First-principles data

Calculations on Zr_Ca in monoclinic Ca2Zr3O8 in C2/m, #12 with r2SCAN with HSE06 band edges (remark: further charges may be stable) yield a zero phonon line (hole capture at charge +1) of 4.55 eV, a relaxation energy (hole capture at charge +1) of 0.86 eV, a mean phonon energy (hole capture at charge +1) of 67 meV, a lower bound on the Huang Rhys factor (hole capture at charge +1) of 12.8, a classical barrier to nonradiative capture (hole capture at charge +1) of 3.94 eV and an emission peak if radiative (hole capture at charge +1) of 3.69 eV.

With r2SCAN with HSE06 band edges, we obtain for Cl_O in tetragonal RbIO4 in I41/a, #88 a zero phonon line (hole capture at charge 0) of 2.55 eV, a relaxation energy (hole capture at charge 0) of 1.66 eV, a mean phonon energy (hole capture at charge 0) of 25 meV, a lower bound on the Huang Rhys factor (hole capture at charge 0) of 66.5, a classical barrier to nonradiative capture (hole capture at charge 0) of 0.12 eV and an emission peak if radiative (hole capture at charge 0) of 0.89 eV.

With r2SCAN with HSE06 band edges, we obtain for Cl_O in monoclinic Na2Ca3B5O8(SO4)2(OH)2Cl in C2/c, #15 (site 8f at 0.22 0.03 0.39) a zero phonon line (hole capture at charge -1) of 4.46 eV, a relaxation energy (hole capture at charge -1) of 2.21 eV, a mean phonon energy (hole capture at charge -1) of 49 meV, a classical barrier to nonradiative capture (hole capture at charge -1) of 0.57 eV, an emission peak if radiative (hole capture at charge -1) of 2.24 eV and an emission width at 300 K (hole capture at charge -1) of 0.90 eV.

Calculations on Vac_W in trigonal WSeS in P-3m1, #164 with r2SCAN+rVV10 with HSE06 band edges yield a zero phonon line (hole capture at charge -2) of 0.94 eV, a relaxation energy (hole capture at charge -2) of 0.10 eV, a mean phonon energy (hole capture at charge -2) of 20 meV, a classical barrier to nonradiative capture (hole capture at charge -2) of 1.66 eV, an emission peak if radiative (hole capture at charge -2) of 0.84 eV and an emission width at 300 K (hole capture at charge -2) of 0.18 eV.